{"formula": "Ba3SrZn2P2Sb2", "sg": "Pm", "xc": "PET-OMat-S (machine-learned potential)", "lowest optical-branch frequency at the BZ center (negative for an imaginary mode) [cm^-1]": 40.97}